Calculated properties

compound, system, method, remark, result
breaking of the Si–N bond by two molecules of aqueous HF in a Si(OH)3-NHSi(OH)3 cluster representing silicon nitride, "3 additional explicit water molecules, 1 M preassociated etchant, associative pathway", PBE0-D3(BJ)/SMD//B3LYP-D4, this method missed its lab check; ωB97M-V's Si-N barriers are far below those from measured etch rates, "Gibbs energy barrier at 25 °C (largest rise from the reactants or any minimum reached first) 37.1 kJ/mol; log10 of the Eyring rate per bond in s⁻¹ (25 °C, 1 mol/L of preassociated etchant) 6.3"
aqueous oxidation of the Si-Sb bond of SiH2(OH)-SbH2 (a cluster model of antimony-doped silicon) by ClO⁻, "microsolvated by 3 additional waters, 1 mol/L etchant, concerted oxidation", DLPNO-CCSD(T)/CBS//B3LYP-D4 plus ωB97M-V/SMD solvation, "this method missed its lab check; only the oxidant's O transfer was searched, and its Cl transfer may be much faster", "Gibbs energy barrier at 25 °C (largest rise from the reactants or any minimum reached first) 38.2 kJ/mol; log10 of the Eyring rate per bond in s⁻¹ (25 °C, 1 mol/L of etchant) 6.1"
Si-C bond-breaking step in the aqueous etch of Si(OSiH3)(OH)2-CH3 (cluster model of an organosilicate low-k dielectric) by water aided by ethylenediamine, "3 additional explicit water molecules, 1 M etchant, associative mechanism", r²SCAN-D4/SMD//B3LYP-D4, this method missed its lab check, "Gibbs energy barrier at 25 °C (largest rise from the reactants or any minimum reached first) 140.4 kJ/mol; log10 of the Eyring rate per bond in s⁻¹ (25 °C, 1 mol/L of etchant) -11.8"
rupture of the Si–Si bond in SiH2F-SiH3 (a cluster representing silicon) by hydrolysis in aqueous medium with NH3 as promoter, "3 extra explicit H2O, [etchant] = 1 M, associative alternative to the lowest pathway found", r²SCAN-D4/SMD//B3LYP-D4, this method missed its lab check, Gibbs energy barrier at 25 °C (largest rise from the reactants or any minimum reached first) 44.7 kJ/mol
the aqueous cleavage of the Sn-O bond of Sn(OH)3-OSn(OH)3 (a cluster model of SnO2) by NH2OH (by its O), "3 further explicit waters, etchant at 1 mol/L, a path on which the metal first binds the new group", ωB97M-V/C-PCM//B3LYP-D4, "this method missed its lab check; the metal has fewer neighbors than in many solids, so may react far more easily than its film; the metal may hold too few waters; ωB97M-V's barriers on metals are below measured ones; forms with a further bridge, which can be much lower, were left out", "Gibbs energy barrier at 25 °C (largest rise from the reactants or any minimum reached first) 38.5 kJ/mol; log10 of the Eyring rate per bond in s⁻¹ (25 °C, 1 mol/L of etchant) 6.1"
reaction of HCl with NbO(OH)2–ONbO(OH)2 (model compound for Nb2O5) that cleaves the Nb–O linkage in aqueous solution, "3 more waters included explicitly, 1 mol dm⁻³ etchant with its components already associated, metal first takes up the new ligand", ωB97M-V/SMD//B3LYP-D4, "this method missed its lab check; the metal has fewer neighbors than in many solids, so may react far more easily than its film; the metal may hold too few waters; ωB97M-V's barriers on metals are below measured ones; forms with a further bridge, which can be much lower, were left out", "Gibbs energy barrier at 25 °C (largest rise from the reactants or any minimum reached first) 37.5 kJ/mol; log10 of the Eyring rate per bond in s⁻¹ (25 °C, 1 mol/L of preassociated etchant) 6.2"
H2O2-induced Ge–Si bond oxidation with F⁻ participation in aqueous medium for a cluster mimicking SiGe (Ge(OH)3-SiH3), "nonconcerted oxidation, 3 additional explicit H₂O, 1 M preformed etchant complex", PBE0-D3(BJ)/SMD//B3LYP-D4, "this method missed its lab check; B3LYP-D4 and ωB97M-V disagree, so the saddle may be misplaced; ωB97M-V's barriers for Ge and SiGe are far above those from measured etch rates", "Gibbs energy barrier at 25 °C (largest rise from the reactants or any minimum reached first) 72.7 kJ/mol; log10 of the Eyring rate per bond in s⁻¹ (25 °C, 1 mol/L of preassociated etchant) 0.1"
aqueous cleavage of the Hf-O bond of Hf(OH)3-OY(OH)2(H2O) (a cluster model of doped or mixed HfO2) by F⁻, "3 extra explicit H2O, [etchant] = 1 M, incoming ligand coordinates to the metal first", ωB97M-V/SMD//B3LYP-D4, "this method missed its lab check; the metal has fewer neighbors than in many solids, so may react far more easily than its film; the metal may hold too few waters; ωB97M-V's barriers on metals are below measured ones; forms with a further bridge, which can be much lower, were left out", "Gibbs energy barrier at 25 °C (largest rise from the reactants or any minimum reached first) 52.8 kJ/mol; log10 of the Eyring rate per bond in s⁻¹ (25 °C, 1 mol/L of etchant) 3.5"
reaction of H3PO4 with Al(OH)2(H2O)–PH2 (model compound for AlP) that cleaves the Al–P linkage in aqueous solution, "3 extra explicit H2O, [etchant] = 1 M, incoming ligand coordinates to the metal first", ωB97M-V/SMD//B3LYP-D4, "this method missed its lab check; the metal has fewer neighbors than in many solids, so may react far more easily than its film; the metal may hold too few waters; ωB97M-V's barriers on metals are below measured ones", "Gibbs energy barrier at 25 °C (largest rise from the reactants or any minimum reached first) 32.1 kJ/mol; log10 of the Eyring rate per bond in s⁻¹ (25 °C, 1 mol/L of etchant) 7.2"
Ge–Si bond oxidation by aqueous H2O2/HCl in the Ge(SiH3)3-SiH3 cluster model of SiGe, "1 mol dm⁻³ preassociated etchant, 3 further water molecules treated explicitly, oxidation in one elementary step", ωB97M-V/SMD//B3LYP-D4, this method missed its lab check; ωB97M-V's barriers for Ge and SiGe are far above those from measured etch rates, "Gibbs energy barrier at 25 °C (largest rise from the reactants or any minimum reached first) 137.1 kJ/mol; log10 of the Eyring rate per bond in s⁻¹ (25 °C, 1 mol/L of preassociated etchant) -11.2"
Si-H bond cleavage in SiH(GeH3)(OH)-H (a cluster model of SiGe) by F⁻ in aqueous solution, "3 additional explicit water molecules, 1 M etchant, associative mechanism", DLPNO-CCSD(T)/CBS//B3LYP-D4 plus ωB97M-V/SMD solvation, "this method missed its lab check; rough, as its top isn't a saddle", "Gibbs energy barrier at 25 °C (largest rise from the reactants or any minimum reached first) 93.4 kJ/mol; log10 of the Eyring rate per bond in s⁻¹ (25 °C, 1 mol/L of etchant) -3.6"
H2O2 oxidation of the Ge–Ge linkage of GeH(GeH3)(OH)-GeH3 (a molecular model of germanium) in water, "3 extra explicit H2O, [etchant] = 1 M, one-step oxidation, not the lowest path found", LC-ωPBE-D3(BJ)/SMD//B3LYP-D4, this method missed its lab check; ωB97M-V's barriers for Ge and SiGe are far above those from measured etch rates, Gibbs energy barrier at 25 °C (largest rise from the reactants or any minimum reached first) 172.2 kJ/mol
the aqueous cleavage of the Si-N bond of SiF3-N(SiH3)2 (a cluster model of silicon nitride) by NH2OH (by its O), "3 further explicit waters, etchant at 1 mol/L, associative path", LC-ωPBE-D3(BJ)/SMD//B3LYP-D4, this method missed its lab check; ωB97M-V's Si-N barriers are far below those from measured etch rates, "Gibbs energy barrier at 25 °C (largest rise from the reactants or any minimum reached first, even off the path) 65.5 kJ/mol; log10 of the Eyring rate per bond in s⁻¹ (25 °C, 1 mol/L of etchant) 1.3"
water attack on cluster-modeled In2O3 (In(OH)2(H2O)-OIn(OH)2(H2O)) with In-O bond rupture in aqueous solution, "hydrolysis in pure water, 3 additional explicit water molecules", ωB97M-V/C-PCM//B3LYP-D4, "this method missed its lab check; the metal has fewer neighbors than in many solids, so may react far more easily than its film; the metal may hold too few waters; ωB97M-V's barriers on metals are below measured ones; forms with a further bridge, which can be much lower, were left out", "Gibbs energy barrier at 25 °C (largest rise from the reactants or any minimum reached first) 32.8 kJ/mol; log10 of the Eyring rate per bond in s⁻¹ (25 °C, in pure water) 7.0"
reaction of H3PO4 with SiF3–OSiH3 (model compound for SiO2) that cleaves the Si–O linkage in aqueous solution, "1 further explicit water, etchant at 1 mol/L, a second alternative to the lowest path found, associative path", LC-ωPBE-D3(BJ)/SMD//B3LYP-D4, this method missed its lab check, Gibbs energy barrier at 25 °C (largest rise from the reactants or any minimum reached first) 61.6 kJ/mol
breaking of the Si–N bond by two molecules of aqueous HF in a Si(OH)2F-NHSiH3 cluster representing silicon nitride, "3 additional explicit water molecules, 1 M preassociated etchant, alternative associative pathway, not the lowest path found", ωB97M-V/SMD//B3LYP-D4, this method missed its lab check; ωB97M-V's Si-N barriers are far below those from measured etch rates, Gibbs energy barrier at 25 °C (largest rise from the reactants or any minimum reached first) 44.1 kJ/mol
"attack of HF2⁻, accompanied by NH4⁺, that cleaves the Si–N bond of Si(CH3)(OH)2-NHSiH3 (a molecular model of SiCN) in water", "3 additional explicit water molecules, 1 M preassociated etchant, alternative associative pathway, not the lowest path found", LC-ωPBE-D3(BJ)/SMD//B3LYP-D4, this method missed its lab check; ωB97M-V's Si-N barriers are far below those from measured etch rates, Gibbs energy barrier at 25 °C (largest rise from the reactants or any minimum reached first) 69.5 kJ/mol
water attack on cluster-modeled InP (In(OH)2(H2O)-PH2) with In-P bond rupture in aqueous solution, "no additional explicit H2O molecules, 1 mol/L etchant, hydrolytic route", r²SCAN-D4/SMD//B3LYP-D4, "this method missed its lab check; the metal has fewer neighbors than in many solids, so may react far more easily than its film; the metal may hold too few waters; ωB97M-V's barriers on metals are below measured ones", "Gibbs energy barrier at 25 °C (largest rise from the reactants or any minimum reached first) 87.0 kJ/mol; log10 of the Eyring rate per bond in s⁻¹ (25 °C, in pure water) -2.4"
reaction of HF with Si(GeH3)(OH)2–GeH3 (model compound for SiGe) that cleaves the Si–Ge linkage in aqueous solution, "2 extra explicit H2O, [etchant] = 1 M, associative alternative to the lowest pathway found", ωB97M-V/C-PCM//B3LYP-D4, this method missed its lab check; ωB97M-V's barriers for Ge and SiGe are far above those from measured etch rates, Gibbs energy barrier at 25 °C (largest rise from the reactants or any minimum reached first) 77.9 kJ/mol
the aqueous cleavage of the Si-Sn bond of SiH2(OH)-SnH3 (a cluster model of SiGeSn) by HF2⁻, "3 further explicit waters, etchant at 1 mol/L, an alternative to the lowest path found, direct path with no adduct", DLPNO-CCSD(T)/CBS//B3LYP-D4 plus ωB97M-V/SMD solvation, this method missed its lab check, Gibbs energy barrier at 25 °C (largest rise from the reactants or any minimum reached first) 68.8 kJ/mol
"aqueous cleavage of the Si-H bond of SiH-H on an edge of a ten-atom cage cut from silicon and capped with H, as on a (100) face (a cluster model of silicon) by OH⁻ with N(CH3)4⁺", "3 additional explicit water molecules, 1 M preassociated etchant, alternative associative pathway, not the lowest path found", PBE0-D3(BJ)/SMD//B3LYP-D4, this method missed its lab check, Gibbs energy barrier at 25 °C (largest rise from the reactants or any minimum reached first) 53.4 kJ/mol
aqueous-phase oxidation of SiH2(OH)-SiH3 (a model cluster for silicon) by ClO⁻ at the Si-Si bond, "alternative path (not the lowest found) via multi-step oxidation, 3 extra explicit waters, 1 M etchant", r²SCAN-D4/SMD//B3LYP-D4, "this method missed its lab check; only the oxidant's O transfer was searched, and its Cl transfer may be much faster", Gibbs energy barrier at 25 °C (largest rise from the reactants or any minimum reached first) 32.1 kJ/mol
the aqueous cleavage of the Si-N bond of Si(OSiH3)2(NH2)-NHSiH3 (a cluster model of silicon oxynitride) by HF with HCl, "3 further explicit waters, etchant at 1 mol/L, its parts already together, associative path", PBE0-D3(BJ)/SMD//B3LYP-D4, "this method missed its lab check; probably overstates the barrier, as another protonated group would leave first; another path, with a much lower barrier, may be taken instead; ωB97M-V's Si-N barriers are far below those from measured etch rates", "Gibbs energy barrier at 25 °C (largest rise from the reactants or any minimum reached first) 31.1 kJ/mol; log10 of the Eyring rate per bond in s⁻¹ (25 °C, 1 mol/L of preassociated etchant) 7.3"
O–O-preserving pathway for Mo–N cleavage by H2O2(aq) in a MoO2(OH)-NHMoO2OH cluster representing the oxidized surface of molybdenum nitride, "3 extra explicit H2O, [etchant] = 1 M, incoming ligand coordinates to the metal first", r²SCAN-D4/SMD//B3LYP-D4, "this method missed its lab check; the metal has fewer neighbors than in many solids, so may react far more easily than its film; the metal may hold too few waters; ωB97M-V's barriers on metals are below measured ones; forms with a further bridge, which can be much lower, were left out", "Gibbs energy barrier at 25 °C (largest rise from the reactants or any minimum reached first) 6.9 kJ/mol; log10 of the Eyring rate per bond in s⁻¹ (25 °C, 1 mol/L of etchant) 11.6"